## substrate-free Hf0.5Zr0.5O2 film with a thickness of 8 cation layers, cut parallel to the (101) plane of the polar Pca21 crystal, polar axis c, Hf and Zr in alternate planes, with 1 × (O replaced by N on the positive face and O replaced by F on the negative face) per 37 Å² cell
r2SCAN on r2SCAN+rVV10 geometries results
remark: not checked against measurements; the bare film is only metastable
energy change from the bare film (per pair of charges put on the faces, taking up HF and NH3 and giving off H2O, negative if favorable): -0.264 eV

## substrate-free HfO2 film with a thickness of 8 cation layers, cut parallel to the (101) plane of the polar Pca21 crystal, polar axis [001], HCl-covered surfaces (1 HCl/36 Å² each)
one-shot HSE06 on r2SCAN+rVV10 orbitals and geometries results
remark: not checked against measurements; includes the effect of the field from its faces' net charge; the bare film is only metastable; it may have no barrier to the lower form; only metastable
energy change from the bare film (per HCl taken up, negative if favorable): -2.705 eV

## freestanding ZrO2 membrane with (110) faces and 6 cation layers, derived from the tetragonal P42/nmc polymorph, indexed to lattice parameters 3.6, 3.6 and 5.2 Å, both faces N-substituted, each with 1 × (2 N for 3 O) per 26 Å² cell
one-shot HSE06 on r2SCAN+rVV10 orbitals and geometries results
remark: not checked against measurements; the bare film is only metastable; it may have no barrier to the lower form; only metastable
energy change from the bare film (per 3 O replaced by 2 N, taking up NH3 and giving off H2O, negative if favorable): 4.382 eV
change in ionisation energy from the bare film (from the bulk band edge, mean of both faces): 0.18 eV